DFT results

low-density a-InGaZnO4 model with ρ = 5.53 g·cm⁻³, O atom (bonded to 3 In and 1 Zn; 2.56 Å from the defect) at an O vacancy holding one H (charge +1; as H on metal; the missing O was bonded to 1 In and 2 Zn; nearest metals Zn at 1.5 Å, Zn at 1.6 Å, In at 2.5 Å, Ga at 2.9 Å and Zn at 3.4 Å) / HSE06 on r²SCAN geometries (remark: such values missed their lab check; a learned potential made the glass; the sign means little, as η is near 1) / ¹⁷O quadrupolar coupling constant C_Q -2.45 MHz